* lanthanum zinc silicide (LaZnSi) in P-6m2, +3% equibiaxial strain in (0001), other strain components zero: DFT-PBEsol minimum optical phonon frequency ω_min at the Γ point (imaginary modes negative) 104.1 cm-1